Calculated properties

According to r²SCAN, BaMgAl (I4/mmm) has an energy of formation of -0.16 eV per atom.
At the r²SCAN level, PdCuZnAl (F-43m) shows a lattice constant a of 5.992 Å, a density of 8.100 g/cm³ and a mean distance to the nearest neighbour of 2.595 Å.
At the r²SCAN level, B11 TiAu (+2.4% uniaxial strain along [001]) shows a lowest optical phonon at the zone centre (negative if imaginary) of 96.83 cm⁻¹.
According to r2SCAN+D3(BJ), Se4O9 (R-3, #148) has a volume of 12.6 Å³ per atom.
According to optB86b-vdW, Ta4Ru3 (P6/mmm, #191) has an energy of formation of -0.14 eV per atom.
According to r2SCAN+D3(BJ), HgHCl (P1, #1) has a lowest optical phonon at the zone centre (negative if imaginary) of 13.72 cm⁻¹, a mean electronic relative permittivity of 3.651 and a long-wavelength refractive index (mean over directions) of 1.911.
According to PET-OMat-S (machine-learned potential), SrLaPd2Sb2 (P-3m1, #164) (remark: without LO-TO splitting) has a top optical phonon of 182 cm⁻¹.
At the EAM (force field) level, ZrTiPd (P4/nmm, #129) (remark: doubtful: it relaxed to a cell whose proportions differ from the given one's by over 8%) shows a volume of 19.0 Å³ per atom.
According to r²SCAN, cubic CaSiO3 perovskite (Pm-3m) (+2% uniaxial strain along [001]) has a lowest optical phonon at the zone centre (negative if imaginary) of 213.7 cm⁻¹, a mean electronic relative permittivity of 3.553, a long-wavelength refractive index (mean over directions) of 1.885 and a birefringence (extraordinary less ordinary index) of 0.009. In the lab, unstrained CaSiO3 (wollastonite, P-1) shows a refractive index of 1.632 (at 589 nm, single listed value) and a size of the birefringence of 0.014 (single crystal, at 589 nm).
At the HSE06 level, ordered LaSn1.5Si0.5Sb (Fmmm, #69) shows a volume of 26.4 Å³ per atom.
According to PBEsol, KNaSrSn (F-43m) (on the lattice of KNaCaSn) has a calculated band gap of 0.90 eV.
According to PBEsol, RbLuS2 (P63/mmc, #194) has a lowest optical phonon at the zone centre (negative if imaginary) of 37.76 cm⁻¹, a mean electronic relative permittivity of 5.177, a long-wavelength refractive index (mean over directions) of 2.275 and a birefringence (extraordinary less ordinary index) of -0.242.